{"formula": "PdSiS3", "sg": "C2/m", "xc": "rVV10", "theoretical widest gap near the Fermi level [eV]": 1.040, "theoretical gap between filled and empty levels [eV]": 1.040}